rhombohedral Zn4HgSTe4 (R3m, no. 160), -0.5% uniaxial strain along [1-100] by r2SCAN50+SOC → calculated direct gap Eg,dir 2.658 eV, strain energy Es 0.136 meV/atom, longitudinal stress in uniaxial tension (+) or compression (−) -0.321 GPa
MgLuCu3Ag (R3m) by PBEsol → formation energy from the elements -0.2 eV atom⁻¹
trigonal CuLa2 (P-3m1, no. 164) by PBEsol (remark: without LO-TO splitting) → ω_max(Γ) 142 1/cm
Ti2Mo2Ru (I4/mmm) by HSE06 → DOS within ~0.2 eV of EF 0.410 states/eV per atom
trigonal Sc2Te (P-3m1, no. 164) by MACE-MPA-0 (machine-learned potential) → compression modulus 50 GPa
cubic InPdRuAl (F-43m, no. 216) by PET-OMat-S (machine-learned potential) → VRH shear modulus G 40.44 GPa, Young's modulus (Voigt–Reuss–Hill average) 111.7 GPa, elastic tensor component C11 182.8 GPa, elastic tensor component C12 142.0 GPa, elastic tensor component C44 63.80 GPa, Poisson's ratio νH in the Hill approximation 0.380
tetragonal Ni2Ru2Mo (I4mm, no. 107), +1.5% shear strain between [001] and [110] by PET-OMat-S (machine-learned potential) → lowest zone-center optical phonon frequency (negative if imaginary) 109.5 1/cm
Ga3In2Bi5 (I-4m2), +2.4% biaxial strain in the (100) plane by r2SCAN → DOS within ~0.2 eV of EF 0.096 states/eV per atom, strain energy Es 8.654 meV/atom, ⟨σ∥⟩ (tension positive) 1.643 GPa
tetragonal AlGaCu2Te4 (I-4, no. 82) by MACE-MPA-0 (machine-learned potential) → formation energy from the elements -0.3 eV atom⁻¹
triclinic Sn3Ga3AuCu2Zr3 (P-1, no. 2) by MACE-MPA-0 (machine-learned potential) → compression modulus 104 GPa
Cd3Zn2Se3Te2 (Cm) by LDA (remark: doubtful: the gap is so narrow that the bands may be inverted) → hole conductivity effective mass (directional harmonic mean) 0.095 m₀
cubic GaPtNb (F-43m, no. 216), +2% uniaxial strain along [001] by PET-OMAD-S (machine-learned potential) → strain energy Es 2.803 meV/atom, longitudinal stress in uniaxial tension (+) or compression (−) 2.504 GPa